{"formula": "W2MoC3", "sg": "P-6m2, no. 187", "case": "substitutional B impurity at the C site (B_C) (next to 6 W), 1 in every 12 substituted", "xc": "r2SCAN", "a [Å]": 2.922, "unit-cell edge length c [Å]": 8.527, "mean dopant-site bond length (CN = 6) [Å]": 2.220, "volumetric strain based on volume per atom [%]": 0.704}
{"formula": "YAl2", "sg": "Fd-3m", "case": "neutral Y vacancy, 24-atom cell", "xc": "BLYP", "near-Fermi-level density of states (DOS, window half-width ≈ 0.4 eV) [states/eV per atom]": 0.467}
{"formula": "TiNb2MoSi8", "sg": "C222, no. 21", "xc": "SCAN", "near-Fermi-level density of states (DOS, window half-width ≈ 0.4 eV) [states/eV per atom]": 0.345}
{"formula": "calcium magnesium silicide", "sg": "P-6m2, no. 187", "xc": "vdW-DF-C09", "remark": "doubtful: it includes the strain energy of another functional's geometry", "ΔH_f [eV per atom]": -0.3}